Computed values

With DFT (r2SCAN), we obtain for the (1 0 0) orthorhombic Fe2ThB2 surface (space group Fddd, no. 70) (nonmagnetic calculation) a work function of 3.71 eV.
Calculations on Th3P4-type Pa3As4 with DFT (r2SCAN) yield a formation energy of -1.18 eV per atom.
Calculations on K5Mo4AsO16 (space group P-1) with DFT (r2SCAN) yield a volume of 16.2 Å³ per atom.
With DFT (r2SCAN), we obtain for hexagonal Ag2Pt6YNaB2 (space group P6/mmm, no. 191) a magnetic moment of 0.00 μB per atom.
Calculations on orthorhombic CoPO4 (space group Cmcm, no. 63) with DFT (r2SCAN) yield a bulk modulus of 101 GPa.
Calculations on the (1 3 0) orthorhombic AlMnTa surface (space group Cmcm, no. 63) with DFT (r2SCAN) yield a surface energy of 2.33 J/m².
With DFT (r2SCAN), we obtain for spinel Cr2ZnS4 a shear modulus of 47 GPa and a Young's modulus of 121 GPa.
Calculations on the (0 1 1) monoclinic CoFeSi2 surface (space group P2_1, no. 4) with DFT (r2SCAN) yield a surface energy of 2.23 J/m².